Calculated properties

formula	case	theory	remark	stable charge state at the VBM of amorphous InGaZnO4 [e]	q at E_F = E_CBM of amorphous InGaZnO4 [e]
O interstitial near the amorphous SiO2/amorphous InGaZnO4 interface	a-InGaZnO4, 4.7 Å from interface 1, neighbours 1 Ga + 1 In + 1 O at q = +2, 2 Ga + 2 In at q = -2	HSE06 hybrid DFT	one site in one model; shallow levels aren't counted; includes a wider rearrangement of the stack; the defect moves or rebonds away from this site; its depth differs with its charge	2	-2